| Formula | Method | Remark | φ$_{Bn}$ [eV] | φ$_{Bp}$ [eV] |
|---|---|---|---|---|
| iridium monosilicide (101) (Pnma) on Ba$_{3}$P$_{14}$(011) (P2$_{1}$/c) | r2SCAN+rVV10 with HSE06 band edges | this method failed a lab check: a barrier's change between two metals on one substrate | 1.26 | 1.18 |
| molybdenum(100) (Im$\bar{3}$m) on cesium hydride (100) (Fm$\bar{3}$m), fit 3 | r2SCAN+rVV10 with HSE06 band edges | this method failed a lab check: a barrier's change between two metals on one substrate | 0.214 | 3.01 |
| silver(100) (Fm$\bar{3}$m) on strontium pyrotantalate (010) (Cmcm), fit 2 | r2SCAN+rVV10 with HSE06 band edges | this method failed a lab check: a barrier's change between two metals on one substrate | 0.129 | 4.23 |
| niobium nitride (100) (Fm$\bar{3}$m) on strontium polonide (100) (Fm$\bar{3}$m) | r2SCAN+rVV10 with HSE06 band edges | this method failed a lab check: a barrier's change between two metals on one substrate | 0.334 | 1.16 |
| ditantalum silicide/silicon(111) stack | r2SCAN with HSE06 band edges | - | 0.521 | 0.598 |
| yttrium/Cd$_{2}$SeTe(001) stack | r2SCAN with HSE06 band edges | this method failed a lab check: a barrier's change between two contacts on one III–V crystal; this method failed a lab check: a barrier's change between two nitrides or other such compounds on Si or Ge | -0.330 | 1.43 |
| tin(110) (I4$_{1}$/amd) on silver copper sulfide (010) (Cmcm) | r2SCAN+rVV10 with HSE06 band edges | this method failed a lab check: a barrier's change between two metals on one substrate | 0.594 | 0.534 |
| Fm-3m Al(100) on C2/m Gd3BiO3(100) | r2SCAN+rVV10 with HSE06 band edges | this method failed a lab check: a barrier's change between two metals on one substrate; 4f levels left out | 0.854 | -0.233 |